BCl3 adsorbate on the clean (111) surface of gold (non-dissociative adsorption, θ = 0.86 nm⁻²) was studied in vdW-DF2 (remark: the same calculation in r2SCAN+rVV10 missed its lab check; the real surface's reconstruction is left out), where its adsorption energy (negative if bound) equals -0.36 eV.

Within r²SCAN+rVV10//rev-vdW-DF2, SiHCl3 coadsorbed with a pre-existing CH3 adlayer (8.8 per nm²) on Si-terminated C54-TiSi2(111) (simulation cell of 1.36 nm² in the surface plane) (remark: the same calculation in rev-vdW-DF2 missed its lab check on clean surfaces; the surface itself rearranges; may include a further rebuilding of the surface) is found to have an adsorption energy (negative if bound) of -0.40 eV.